{"formula": "MFM capacitor at V = 0 (film: Pca21 Hf0.5Zr0.5O2 (001), both electrodes: Ti (0001))", "case": "8 cation planes thick, ordered alloy, hcp Ti strained to fit the film, abrupt single-domain model, polarization counted from cubic fluorite, polarized from bottom to top, with one O moved from the film's outermost layer into the electrode at the bottom interface, one per 79 Å², neutral cell, planes counted from the interface that the polarization points away from", "xc": "r2SCAN+rVV10", "remark": "not checked against measurements; the film became distorted at an interface", "out-of-plane component of the cation–anion relative polar displacement for cation layer 2 [Å]": 0.26, "out-of-plane component of the cation–anion relative polar displacement for cation layer 3 [Å]": 0.27, "out-of-plane component of the cation–anion relative polar displacement for cation layer 4 [Å]": 0.27, "out-of-plane component of the cation–anion relative polar displacement for cation layer 5 [Å]": 0.26, "out-of-plane component of the cation–anion relative polar displacement for cation layer 6 [Å]": 0.26, "out-of-plane component of the cation–anion relative polar displacement for cation layer 7 [Å]": 0.18}
{"formula": "a shorted capacitor of polar (Pca21) Hf0.5Zr0.5O2 (001) between Mo(110) electrodes", "case": "8 cation planes thick, ordered alloy, bcc Mo strained to fit the film, single domain, polarization counted from cubic fluorite, with In in place of all the outermost cations and 1/2 O removed for each outermost cation at its top interface, polarized toward the top interface, planes counted from the interface that the polarization points away from", "xc": "r2SCAN+rVV10", "remark": "not checked against measurements; an interface reacted", "out-of-plane component of the cation–anion relative polar displacement for cation layer 2 [Å]": 0.30, "out-of-plane component of the cation–anion relative polar displacement for cation layer 3 [Å]": 0.31, "out-of-plane component of the cation–anion relative polar displacement for cation layer 4 [Å]": 0.31, "out-of-plane component of the cation–anion relative polar displacement for cation layer 5 [Å]": 0.32, "out-of-plane component of the cation–anion relative polar displacement for cation layer 6 [Å]": 0.31, "out-of-plane component of the cation–anion relative polar displacement for cation layer 7 [Å]": 0.31}
{"formula": "shorted FeCAP made of (001)-oriented Pca21 Hf0.5Zr0.5O2 and (100)-oriented, oxygen-terminated RuO2 electrodes", "case": "8 cation planes thick, ordered alloy, rutile RuO2 strained to fit the film, abrupt single-domain model, polarization counted from cubic fluorite, with 1 O removed for each outermost cation at its top interface, polarized toward the top interface, planes counted from the interface that the polarization points away from", "xc": "r2SCAN+rVV10", "remark": "not checked against measurements; an electrode reconstructed", "out-of-plane component of the cation–anion relative polar displacement for cation layer 2 [Å]": 0.19, "out-of-plane component of the cation–anion relative polar displacement for cation layer 3 [Å]": 0.23, "out-of-plane component of the cation–anion relative polar displacement for cation layer 4 [Å]": 0.23, "out-of-plane component of the cation–anion relative polar displacement for cation layer 5 [Å]": 0.24, "out-of-plane component of the cation–anion relative polar displacement for cation layer 6 [Å]": 0.24, "out-of-plane component of the cation–anion relative polar displacement for cation layer 7 [Å]": 0.24}
{"formula": "a shorted capacitor of polar (Pca21) Hf0.5Zr0.5O2 (001) between Si-ended CoSi2(001) electrodes", "case": "8 cation planes thick, ordered alloy, fluorite-type CoSi2 strained to fit the film, abrupt single-domain model, polarization counted from cubic fluorite, with 1/2 F added for each outermost cation at its top interface, polarized toward the top interface, planes counted from the interface that the polarization points away from", "xc": "r2SCAN+rVV10", "remark": "not checked against measurements; the electrode is strained by up to 5.1%", "out-of-plane component of the cation–anion relative polar displacement for cation layer 2 [Å]": 0.29, "out-of-plane component of the cation–anion relative polar displacement for cation layer 3 [Å]": 0.29, "out-of-plane component of the cation–anion relative polar displacement for cation layer 4 [Å]": 0.29, "out-of-plane component of the cation–anion relative polar displacement for cation layer 5 [Å]": 0.29, "out-of-plane component of the cation–anion relative polar displacement for cation layer 6 [Å]": 0.30, "out-of-plane component of the cation–anion relative polar displacement for cation layer 7 [Å]": 0.30}